The ligand transfer F* + Hacac → acac* + HF, which hands acac to a top Al atom (originally bonded to 3 N and 3 F) on (0001) surface of AlN with an F : top-Al ratio of 3 : 4 (1.33 nm² slab cell) was studied in r2SCAN+rVV10 (remark: the polar slab has an unscreened field), where its transition-state Bader charge of the reacting Al atom equals 2.53 e, its transition-state Bader charge of the reacting F atom equals -0.82 e and its transition-state Bader charge of the reacting H atom equals 0.77 e. The ligand transfer F* + HI → I* + HF, which hands I to a top Al atom (originally bonded to 5 F) on (11-20) face of alpha-AlF3 (1.39 nm² slab cell) was studied in r2SCAN+rVV10, where its transition-state Bader charge of the reacting Al atom equals 2.62 e, its transition-state Bader charge of the reacting F atom equals -0.78 e, its transition-state Bader charge of the reacting H atom equals 0.45 e and its transition-state Bader charge of the reacting I atom equals -0.44 e.